Calculated properties

Crystal; Symmetry; System; Theory; Remark; Result
monoclinic Ga2O3; -; C incorporated on the O sublattice, on the O site with 3 Ga neighbours at a mean 1.91 Å, net spin 0 μB at charge +4 and 1 μB at charge +3, in a metastable form at charge +4; r2SCAN; "it has rearranged away from the named sites; one charge is never the lowest (negative U); an unsure charge correction; the host also self-traps holes; such barriers missed their lab check, and real ones can be far lower"; classical capture barrier from the configuration-coordinate curves (hole capture at charge +3) 0.01 eV
diamond cubic Si; -; substitutional C atom paired with a substitutional As atom, net spin 0 μB at charge +1 and 1 μB at charge 0; HSE06; "the pair isn't bound at some charges; from an extrapolated curve; such barriers missed their lab check, and real ones can be far lower"; "classical capture barrier from the configuration-coordinate curves (electron capture at charge +1) 0.00 eV; Marcus capture barrier (electron capture at charge +1) 0.00 eV; Marcus capture barrier (hole capture at charge 0) 0.00 eV"
monoclinic HfO2; P2_1/c, monoclinic; Se incorporated on the O sublattice, on the O site with 3 Hf neighbours at a mean 2.08 Å, net spin 1 μB at charge +1 and 0 μB at charge 0; HSE06; "it has rearranged away from the named sites; one charge is never the lowest (negative U); the host also self-traps holes; from an extrapolated curve; such barriers missed their lab check, and real ones can be far lower"; classical capture barrier from the configuration-coordinate curves (hole capture at charge 0) 0.36 eV
alpha-quartz SiO2; -; H interstitial paired with Mg incorporated on the Si sublattice, net spin 0 μB at charge +1 and 1 μB at charge 0, in a metastable form at charge +1; HSE06; "it has rearranged away from the named sites; a lower electronic state was found; one vibration describes it poorly; from an extrapolated curve; such barriers missed their lab check, and real ones can be far lower"; classical capture barrier from the configuration-coordinate curves (electron capture at charge +1) 0.18 eV
diamond-cubic Ge; Fd-3m; O on Ge's site, net spin 1 μB at charge -1 and 0 μB at charge -2; DD-r²SCAN; "it has rearranged away from the named sites; from an extrapolated curve; such barriers missed their lab check, and real ones can be far lower"; classical capture barrier from the configuration-coordinate curves (hole capture at charge -2) 0.38 eV
wurtzite GaN; P6_3mc, hexagonal; N vacancy paired with In incorporated on the Ga sublattice, net spin 1 μB at charge +2 and 0 μB at charge +1; HISS; "from an extrapolated curve; such barriers missed their lab check, and real ones can be far lower"; classical capture barrier from the configuration-coordinate curves (electron capture at charge +2) 1.90 eV
4H-SiC; P63mc; Al on Si's site, on the hexagonal site of Si, net spin 1 μB at charge 0 and 0 μB at charge -1; HSE06; "the carrier changes its orbital on the way; from an extrapolated curve; such barriers missed their lab check, and real ones can be far lower"; classical capture barrier from the configuration-coordinate curves (hole capture at charge -1) 0.00 eV
beta-Si3N4; P63/m; interstitial H, net spin 0 μB at charge +1 and 1 μB at charge 0, in a metastable form at charge 0; HISS; "one charge is never the lowest (negative U); such barriers missed their lab check, and real ones can be far lower"; classical capture barrier from the configuration-coordinate curves (hole capture at charge 0) 1.98 eV